Within HSE06 hybrid DFT, a substitutional F impurity at the O site (site 2 of 4) in monoclinic Ba₂CoSi₂O₇ [C2/c] (site fraction 1/28) is found to have a calculated largest gap near EF of 2.289 eV, a calculated HOMO-LUMO energy gap ΔEHL of 2.289 eV, a total spin moment per cell of 11 Bohr magnetons and a largest local magnetic moment (spin contribution) of 2.626 Bohr magnetons.
orthorhombic Ru₄Al₅Ge [Cmmm] was studied in DFT-LDA (remark: doubtful: it includes the strain energy of another functional's geometry), where its E_f equals -0.6 eV atom⁻¹.
A substitutional Ga impurity at the Mo site in A15 Mo₃Sn [Pm3̄n] (site fraction 1/24) was studied in DFT (PBEsol), where its energy of substitution equals 1.0 eV.
A neutral Na antisite on the Pd site in a sheet of Na₂PdCl₆ (sodium hexachloropalladate) (periodic cell with 36 atoms) was studied in HSE06 hybrid DFT, where its calculated largest gap near EF equals 1.986 eV, its calculated HOMO-LUMO energy gap ΔEHL equals 0.145 eV, its total spin moment per cell equals 3 Bohr magnetons and its largest local magnetic moment (spin contribution) equals 0.457 Bohr magnetons.